{"compound": "GePt2Si", "space_group": "Pmc21, no. 26", "system": "Sb atom occupying a Si lattice site, doped with 12.5% antimony, biaxially strained by +1% in the ordered crystal's own (001) plane", "method": "DFT (PBEsol)", "N(E) within ~0.4 eV of EF [states/eV per atom]": 0.290}
{"compound": "BaMg2", "space_group": "P63/mmc", "system": "(10-10) surface, 11.4 Å film", "method": "DFT (PBEsol)", "work function φ [eV]": 2.47}
{"compound": "Ti2Ag", "space_group": "I4/mmm", "system": "(110) surface, 12.1 Å film", "method": "DFT (PBE)", "remark": "doubtful: it includes the strain energy of another functional's geometry", "surface energy [J/m²]": 1.84}
{"compound": "Mg2CdZnO4", "space_group": "Cm", "system": "neutral Zn vacancy, 32-atom cell", "method": "DFT (PBE)", "theoretical max. energy gap near EF [eV]": 1.221, "theoretical HOMO-LUMO gap [eV]": 0.000}
{"compound": "Ti2SiGe", "space_group": "P-6m2", "method": "DFT (PBEsol)", "⟨vF⟩ [10⁵ m/s]": 3.191, "shear modulus (VRH average) [GPa]": 44.85, "polycrystalline Young's modulus (Hill) [GPa]": 119.3, "c11 [GPa]": 128.6, "c12 [GPa]": 92.43, "c13 [GPa]": 111.8}
{"compound": "AlBNP", "space_group": "P-6m2, no. 187", "system": "Si atom occupying an Al lattice site, 11.1% Si doping", "method": "PBE+D3(BJ)", "remark": "doubtful: the moment doesn't fit the electron count, so bands are partly filled on this k-mesh", "total magnetic moment per cell [μ_B]": 0.535, "largest local magnetic moment (spin contribution) [μ_B]": 0.011}
{"compound": "Ge3N8Si3", "space_group": "P-6, no. 174", "system": "neutral Si antisite on the Ge site, 28-atom host supercell, chemical potentials taken from the elemental phases", "method": "r2SCAN meta-GGA", "remark": "doubtful: it includes the strain energy of another functional's geometry", "formation energy [eV]": -2.59}
{"compound": "(111) cubic barium difluoride surface", "system": "7.2 Å thick film", "method": "DFT (PBEsol)", "electron affinity χ [eV]": 1.15}
{"compound": "Cd4S5SeZn2", "space_group": "P1, no. 1", "system": "neutral vacancy on the S sublattice (site 3 of 5), 24-atom host supercell, chemical potentials taken from the elemental phases", "method": "rev-vdW-DF2", "remark": "doubtful: it includes the strain energy of another functional's geometry", "formation energy [eV]": 2.61}
{"compound": "(100) eta2-AlCu surface", "system": "3.9 Å thick film", "method": "DFT (PBEsol)", "N(E) within ~0.2 eV of EF [states/eV per atom]": 0.479}
{"compound": "wurtzite lithium bromide", "space_group": "P63mc, no. 186", "system": "neutral vacancy on the Br sublattice, 36 atoms/cell", "method": "PBE0", "theoretical max. energy gap near EF [eV]": 3.841, "theoretical HOMO-LUMO gap [eV]": 2.007, "total magnetic moment per cell [μ_B]": 1, "largest local magnetic moment (spin contribution) [μ_B]": 0.013, "observed": "undoped LiBr (NaCl structure, Fm-3m): band gap = 7.95 eV"}
{"compound": "C2Ge3Si3Sn2", "space_group": "Cm, no. 8", "method": "r2SCAN meta-GGA", "N(E) within ~0.4 eV of EF [states/eV per atom]": 0.146}